According to r²SCAN, Na2SiO3 (space group Cmc2_1) (NM calculation) has a crystallographic density Dx of 2.65 g/cc and a cohesive energy of 5.11 eV atom⁻¹. When Na2SiO3 (Cmc21) is measured, the density is 2.61 g/cm³ (298 K).

At the r2SCAN+rVV10 level, Bi2GeTe4 (space group R-3m) shows a crystallographic density Dx of 7.31 g/cc, an energy relative to competing phases of 22 meV per atom and a cohesive energy of 2.93 eV atom⁻¹. In the lab, it shows a density of 7.512 g/cm³ (trigonal, X-ray density).

According to PBE, LaO2 (space group Fm-3m) has a crystallographic density Dx of 5.91 g/cc, an energy relative to competing phases of 256 meV per atom, a cohesive energy of 6.13 eV atom⁻¹ and a density of states at the Fermi level of 1.03 per eV per atom.

According to r²SCAN, FeRuO4 (space group Cmmm) has a crystallographic density Dx of 5.91 g/cc, an energy relative to competing phases of -30 meV per atom, a cohesive energy of 5.06 eV atom⁻¹ and a density of states at the Fermi level of 0.13 per eV per atom.

According to r2SCAN+rVV10, tetragonal MnCuAs (space group P4/nmm) has a crystallographic density Dx of 7.22 g/cc, an energy relative to competing phases of 55 meV per atom, a cohesive energy of 3.80 eV atom⁻¹ and a density of states at the Fermi level of 0.15 per eV per atom.

According to r2SCAN+rVV10, (NH4)2S4 (space group C2) has a crystallographic density Dx of 1.50 g/cc, an energy relative to competing phases of 21 meV per atom and a cohesive energy of 3.18 eV atom⁻¹.

At the r2SCAN+U level, Li2CrO3 (space group P6_122) shows a crystallographic density Dx of 3.19 g/cc and an energy relative to competing phases of 5 meV per atom.

At the r2SCAN+rVV10 level, KNa3WO5 (space group C2/m) shows a crystallographic density Dx of 4.29 g/cc, an energy relative to competing phases of 8 meV per atom and a cohesive energy of 4.88 eV atom⁻¹.

According to r²SCAN, LaPt2Be (space group Cmcm) has a crystallographic density Dx of 12.15 g/cc, a cohesive energy of 5.87 eV atom⁻¹ and a density of states at the Fermi level of 0.441 per eV per atom.

According to r²SCAN, Na2HgO2 (space group I4/mmm) has a crystallographic density Dx of 6.06 g/cc and a cohesive energy of 2.87 eV atom⁻¹.

According to r²SCAN, CsSrI3 (space group Cmcm) has a crystallographic density Dx of 4.11 g/cc, an energy relative to competing phases of -18 meV per atom and a cohesive energy of 3.17 eV atom⁻¹. In the lab, CsSrI3 (Cmcm) shows a density of 4.25 g/cm³ (single crystal, Eu-doped).

According to r²SCAN, PaN2 (space group C2/c) has a crystallographic density Dx of 9.66 g/cc, an energy relative to competing phases of 865 meV per atom, a cohesive energy of 6.17 eV atom⁻¹ and a density of states at the Fermi level of 0.37 per eV per atom.